Cs$_3$PbHg$_2$F$_9$ [P$\bar{3}$m1] by r2SCAN with spin–orbit coupling -> valence-band spin splitting Δ$_v$ 0.00 meV, valence-band spin-splitting coefficient α 0.00 eV Å, spin splitting of the conduction band 0.00 meV, linear spin-splitting coefficient of the conduction band 0.00 eV Å
TlIBr2 [R-3m] by r2SCAN with spin–orbit coupling -> valence-band spin splitting Δ$_v$ 0.00 meV, valence-band spin-splitting coefficient α 0.00 eV Å, spin splitting of the conduction band 0.00 meV, linear spin-splitting coefficient of the conduction band 0.00 eV Å
Li$_4$VN$_3$ [Ibca] by r2SCAN with spin–orbit coupling -> valence-band spin splitting Δ$_v$ 0.00 meV, valence-band spin-splitting coefficient α 0.00 eV Å, spin splitting of the conduction band 0.00 meV, linear spin-splitting coefficient of the conduction band 0.00 eV Å
Ra$_2$MgMoO$_6$ [Fm$\bar{3}$m] by r2SCAN with spin–orbit coupling -> valence-band spin splitting Δ$_v$ 0.00 meV, valence-band spin-splitting coefficient α 0.00 eV Å, spin splitting of the conduction band 0.00 meV, linear spin-splitting coefficient of the conduction band 0.00 eV Å
Li$_6$FeH$_8$ [Fm$\bar{3}$m] by r2SCAN with spin–orbit coupling -> valence-band spin splitting Δ$_v$ 0.00 meV, valence-band spin-splitting coefficient α 0.00 eV Å, spin splitting of the conduction band 0.00 meV, linear spin-splitting coefficient of the conduction band 0.00 eV Å
Sn2SBrCl [P2/c] by r2SCAN with spin–orbit coupling -> valence-band spin splitting Δ$_v$ 0.00 meV, valence-band spin-splitting coefficient α 0.00 eV Å, spin splitting of the conduction band 0.00 meV, linear spin-splitting coefficient of the conduction band 0.00 eV Å
Fr2SrF4 [I4/mmm] by r2SCAN with spin–orbit coupling -> valence-band spin splitting Δ$_v$ 0.00 meV, valence-band spin-splitting coefficient α 0.00 eV Å, spin splitting of the conduction band 0.00 meV, linear spin-splitting coefficient of the conduction band 0.00 eV Å
Ba7B4S13 [C2/c] by r2SCAN with spin–orbit coupling -> valence-band spin splitting Δ$_v$ 0.00 meV, valence-band spin-splitting coefficient α 0.00 eV Å, spin splitting of the conduction band 0.00 meV, linear spin-splitting coefficient of the conduction band 0.00 eV Å
CBrF$_3$ [P2$_1$/c] by r2SCAN with spin–orbit coupling -> valence-band spin splitting Δ$_v$ 0.00 meV, valence-band spin-splitting coefficient α 0.00 eV Å, spin splitting of the conduction band 0.00 meV, linear spin-splitting coefficient of the conduction band 0.00 eV Å
C11H13ClN2O2 [P21] by r2SCAN with spin–orbit coupling -> valence-band spin splitting Δ$_v$ 0.00 meV, spin splitting of the conduction band 0.00 meV
KNa$_2$P [Pmmn] by r2SCAN with spin–orbit coupling -> valence-band spin splitting Δ$_v$ 0.00 meV, valence-band spin-splitting coefficient α 0.00 eV Å, spin splitting of the conduction band 0.00 meV, linear spin-splitting coefficient of the conduction band 0.00 eV Å
Li$_2$NbOF$_5$ [C2] by r2SCAN with spin–orbit coupling -> valence-band spin splitting Δ$_v$ 0.00 meV, spin splitting of the conduction band 0.00 meV
CsLiSe [P4/nmm] by r2SCAN with spin–orbit coupling -> valence-band spin splitting Δ$_v$ 0.00 meV, valence-band spin-splitting coefficient α 0.00 eV Å, spin splitting of the conduction band 0.00 meV, linear spin-splitting coefficient of the conduction band 0.00 eV Å
Ba3B2S6 [C2/c] by r2SCAN with spin–orbit coupling -> valence-band spin splitting Δ$_v$ 0.00 meV, valence-band spin-splitting coefficient α 0.00 eV Å, spin splitting of the conduction band 0.00 meV, linear spin-splitting coefficient of the conduction band 0.00 eV Å
RbNaY$_2$Cl$_8$ [P2/m] by r2SCAN with spin–orbit coupling -> valence-band spin splitting Δ$_v$ 0.00 meV, valence-band spin-splitting coefficient α 0.00 eV Å, spin splitting of the conduction band 0.00 meV, linear spin-splitting coefficient of the conduction band 0.00 eV Å
Ce$_2$Te$_7$O$_{17}$Cl$_2$ [P2/c] by r2SCAN with spin–orbit coupling -> valence-band spin splitting Δ$_v$ 0.00 meV, valence-band spin-splitting coefficient α 0.00 eV Å, spin splitting of the conduction band 0.00 meV, linear spin-splitting coefficient of the conduction band 0.00 eV Å